Crystal & Case & Functional & Remark & ²⁷Al CQ [MHz] \\
\hline
aluminium nitride & complex of a Be-on-Al substitution and a missing N atom (Be_Al–V_N), charge +1, spin 1/2, about Cs symmetry, nucleus: Al with 4 N at 1.88 to 1.91 Å, 3.0 Å from the atom with the most spin, mean of 2 alike & DD-PBE0 on HSE06 geometries & the sign means little, as η is near 1 & -2.72 \\